r2SCAN+rVV10 with HSE06 band edges run on Fm-3m Au(100) on Pnma SrZnO2(101), fit 2 (remark: this method failed a lab check: a barrier's change between two metals on one substrate) finished: electron barrier = 2.46 eV, hole barrier = 1.39 eV
r2SCAN+rVV10 with HSE06 band edges run on Fm-3m Pt (100) deposited on F-43m SiC (100) (remark: this method failed a lab check: a barrier's change between two metals on one substrate) finished: electron barrier = 0.576 eV, hole barrier = 1.65 eV [measured: Pt on SiC (4H): Schottky barrier for electrons = 1.39 eV]
r2SCAN+rVV10 with HSE06 band edges run on TiTe2–1L SnO interface (remark: this method failed a lab check: a barrier's change between two contacts, against spectra) finished: electron barrier = 2.61 eV, hole barrier = 1.38 eV
r2SCAN+rVV10 with HSE06 band edges run on Fm-3m VN (100) deposited on Cmc2_1 Mg2PN3 (100) (remark: this method failed a lab check: a barrier's change between two metals on one substrate) finished: electron barrier = 3.18 eV, hole barrier = 1.97 eV
r2SCAN+rVV10 with HSE06 band edges run on HfN (100)–1L α-In2Se3 (octahedral In down) interface (remark: the sheet didn't stay whole; this method failed a lab check: a barrier's change between two contacts, against spectra) finished: electron barrier = -0.562 eV, hole barrier = 2.10 eV
r2SCAN with HSE06 band edges run on PdGe/SiGe (100) interface finished: electron barrier = 0.878 eV, hole barrier = 0.156 eV
r2SCAN+rVV10 with HSE06 band edges run on P6_3/mmc V2AlC (0001) deposited on P-6m2 GaSe (0001) (remark: this method failed a lab check: a barrier's change between two metals on one substrate) finished: electron barrier = 0.727 eV, hole barrier = 1.05 eV
r2SCAN+rVV10 with HSE06 band edges run on RuAl (110)–1L WSe2 interface (remark: this method failed a lab check: a barrier's change between two contacts, against spectra) finished: electron barrier = 0.849 eV, hole barrier = 0.900 eV
r2SCAN with HSE06 band edges run on TiSi2/SiGe (100) interface finished: electron barrier = 0.595 eV, hole barrier = 0.439 eV
r2SCAN+rVV10 with HSE06 band edges run on Td-WTe2–1L ZrSe3 interface (remark: this method failed a lab check: a barrier's change between two contacts, against spectra) finished: electron barrier = 0.371 eV, hole barrier = 0.853 eV
r2SCAN+rVV10 with HSE06 band edges run on Rh (111) on a rutile-type SnO2 (110) substrate finished: electron barrier = 0.151 eV
r2SCAN+rVV10 with HSE06 band edges run on Ti3C2Cl2–1L PtSe2 interface (remark: this method failed a lab check: a barrier's change between two contacts, against spectra) finished: electron barrier = 0.538 eV, hole barrier = 1.20 eV
r2SCAN+rVV10 with HSE06 band edges run on I4/mcm CuAl2 (110) deposited on P6_3/mmc LaSeF (0001) (remark: this method failed a lab check: a barrier's change between two metals on one substrate) finished: electron barrier = -0.0867 eV, hole barrier = 2.53 eV
r2SCAN+rVV10 with HSE06 band edges run on Cmcm VB (001) deposited on P6_3/mmc MoS2 (0001) (remark: this method failed a lab check: a barrier's change between two metals on one substrate) finished: electron barrier = 0.478 eV, hole barrier = 0.968 eV
r2SCAN+rVV10 with HSE06 band edges run on NiAl (110) on a rock salt-type MgO (001) substrate finished: electron barrier = 3.53 eV
r2SCAN+rVV10 with HSE06 band edges run on P4_2/mnm MoO2 (100) deposited on R-3m B6As (10-11) (remark: this method failed a lab check: a barrier's change between two metals on one substrate) finished: electron barrier = 2.06 eV, hole barrier = 1.33 eV
r2SCAN with HSE06 band edges run on Au/InGaP2 (110) interface (remark: this method failed a lab check: a barrier's change between two contacts on one III–V crystal; this method failed a lab check: a barrier's change between two nitrides or other such compounds on Si or Ge) finished: electron barrier = 1.08 eV, hole barrier = 0.654 eV
r2SCAN+rVV10 with HSE06 band edges run on P-3m1 Co2AlSi2 (01-11) deposited on Fm-3m MgO (100) (remark: this method failed a lab check: a barrier's change between two metals on one substrate) finished: electron barrier = 2.74 eV, hole barrier = 3.95 eV
r2SCAN+rVV10 with HSE06 band edges run on NiAl (110) on a spinel-type MgAl2O4 (001) substrate finished: electron barrier = 3.52 eV
r2SCAN+rVV10 with HSE06 band edges run on P6/mmm VB2(10-11) on P2/c YTaO4(010) (remark: this method failed a lab check: a barrier's change between two metals on one substrate) finished: electron barrier = 0.976 eV, hole barrier = 4.66 eV
r2SCAN+rVV10 with HSE06 band edges run on Fm-3m NbN (100) deposited on Pna2_1 CdP2 (010) (remark: this method failed a lab check: a barrier's change between two metals on one substrate) finished: electron barrier = 1.33 eV, hole barrier = 0.790 eV
r2SCAN+rVV10 with HSE06 band edges run on ZrN (100)–1L SnS interface (remark: this method failed a lab check: a barrier's change between two contacts, against spectra) finished: electron barrier = 0.186 eV, hole barrier = 1.95 eV
r2SCAN+rVV10 with HSE06 band edges run on Ccce AuSn4 (001) deposited on Fm-3m K2PdCl6 (111) (remark: this method failed a lab check: a barrier's change between two metals on one substrate) finished: electron barrier = 0.470 eV, hole barrier = 1.67 eV
r2SCAN+rVV10 with HSE06 band edges run on Ir (100)–1L GaS interface (remark: the sheet didn't stay whole; this method failed a lab check: a barrier's change between two contacts, against spectra) finished: electron barrier = 1.17 eV, hole barrier = 2.10 eV